rVV10 predicts that In at the S position (site 1 of 3) in HfS3 (space group P21/m) (4.17% In doping) (remark: doubtful) has a net spin moment of the cell of 0.118 μB and a largest spin moment on one atom of 0.012 μB.

hybrid DFT (HSE06) gives the (11-20) ordered YTe0.5S0.5 surface (space group P63/mmc) (slab thickness = 6.0 Å) a work function of 2.8 eV.

hybrid DFT (HSE06) gives the (0 0 1) HfFeGe surface (space group P4/nmm) (slab thickness = 12.4 Å) a work function of 3.8 eV.

r2SCAN+D3(BJ)-ATM predicts that Ge substituting for Al in Ca3Al2Si2 (space group C2/m) (1 in 10) (remark: doubtful: it includes the strain energy of another functional's geometry) has a substitution energy of -0.4 eV.

vdW-DF-cx gives Ti3WO8 (space group P2) (remark: doubtful: it includes the strain energy of another functional's geometry) a formation energy of -3.0 eV per atom.

TASK gives the (0 0 1) ZrP2O7 surface (space group Pnnm) (slab thickness = 10.9 Å) an electron affinity of 4.6 eV.

hybrid DFT (HSE06) predicts that the (1 0 0) TaNbNi surface (space group Fddd) (slab thickness = 6.3 Å) has a density of states within about 0.2 eV of the Fermi level of 0.832 states/eV per atom.

HSE03 gives the (110) surface of Mg2ZnN2 (space group I4/mmm) (8.8 Å film) (remark: doubtful: it includes the strain energy of another functional's geometry) a surface energy of 0.6 J/m².

DFT (PBEsol) gives a neutral Rh vacancy defect in ordered Ta2.5Nb0.5Rh (space group P-4m2) (32-atom supercell, elemental reference states) a formation energy of 5.1 eV.

DFT (PBEsol) predicts that a (110) film of MoNi2Zn (about 7 Å thick, with Ti for the outermost Mo) has a density of states within about 0.2 eV of the Fermi level of 0.829 states/eV per atom.

LDA (VWN) predicts that the (0001) ScPt2Zn2Ga2 surface (space group R-3m) (slab thickness = 20.7 Å) (remark: doubtful: it includes the strain energy of another functional's geometry) has a surface energy of 1.4 J/m².

SOGGA gives a film with its surfaces parallel to the (101) planes of Rh5Zn (≈10-Å-thick layer, film plane {331} in the underlying cubic frame, outermost Rh exchanged for Pt) a work function of 5.0 eV.